DFT results

According to DFT-PBE, NaV4BiO8 (R3m) (remark: doubtful) has a density of states within about 0.4 eV of the Fermi level of 0.527 states/eV per atom.

At the DFT-PBEsol level, ordered In$_{0.5}$Al$_{0.5}$Sb (Cm) shows a density of states within about 0.4 eV of the Fermi level of 0.521 states/eV per atom.

At the DFT-PBEsol level, ZrNbMoN3 (P21/m) shows a density of states within about 0.4 eV of the Fermi level of 0.215 states/eV per atom.

At the AM05 level, Sr$_2$Ni$_5$Cd$_5$ (P$\bar{6}$m2) (remark: doubtful) shows a density of states within about 0.4 eV of the Fermi level of 0.745 states/eV per atom.

At the DFT-PBEsol level, ZnMnTe$_2$ (Pmmm) ((010) plane strained biaxially by +2.25%, remaining dimensions unchanged) shows a density of states within about 0.4 eV of the Fermi level of 0.298 states/eV per atom, a largest spin moment on one atom of 3.880 μB and a mean in-plane stress, positive in tension of 2.908 GPa.

At the rVV10 level, orthorhombic FeSe (Cmme) (under biaxial strain of +0.75% in the (001) plane) shows a density of states within about 0.4 eV of the Fermi level of 0.656 states/eV per atom, a largest spin moment on one atom of 1.925 μB, an energy relative to the unstrained cell of 0.366 meV/atom and a mean in-plane stress, positive in tension of 0.474 GPa.

According to MS2, NbSi$_7$C$_8$ (P3m1) has a density of states within about 0.4 eV of the Fermi level of 0.122 states/eV per atom.

At the DFT-r2SCAN level, NbWCr$_2$N$_2$ (P4/nmm) (ordered P4/nmm structure with 50% unlike-atom pairs) shows a density of states within about 0.4 eV of the Fermi level of 0.402 states/eV per atom.